DFT results

[r2SCAN+D3(BJ)-ATM] Ba₂TiRuO₆ (P4/mmm), neutral Ti on the Ba site (Ti_Ba), vs. pure elements, 30 atoms/cell: defect formation energy = 2.41 eV
[rVV10] W3MoS6Te2 (P3m1), neutral S vacancy (site 2 of 6), 36-atom cell, from the pure elements: defect formation energy = 3.56 eV
[DFT (PBEsol)] ordered Cd₀.₇₅Zn₀.₂₅Se₀.₇₅Te₀.₂₅ (Pm), neutral missing Se atom (v_Se) (site 1 of 3), vs. pure elements, 32 atoms/cell: defect formation energy = 2.79 eV
[vdW-DF] lead iron tantalate (Amm2), neutral missing Pb atom (v_Pb), vs. pure elements, 30 atoms/cell (remark: not the ground state; doubtful: it includes the strain energy of another functional's geometry): defect formation energy = 1.91 eV
[optB88-vdW] NbCuSe2 (P63mc), neutral H interstitial, 32-atom cell, from the pure elements (remark: doubtful: it includes the strain energy of another functional's geometry): defect formation energy = 0.69 eV
[OFR2] Au₅Ag (Amm2), neutral interstitial B atom (Bᵢ), Ag-rich limit, 36-atom supercell (remark: doubtful: it includes the strain energy of another functional's geometry): defect formation energy = 1.07 eV
[DFT (r2SCAN)] YAgSeTe (Cmm2), neutral Se self-interstitial (Seᵢ), vs. pure elements, 32 atoms/cell: defect formation energy = 0.53 eV
[DFT (r2SCAN)] ScPd₅In₂ (I4/mmm), neutral missing In atom (v_In), vs. pure elements, 32 atoms/cell: defect formation energy = 1.22 eV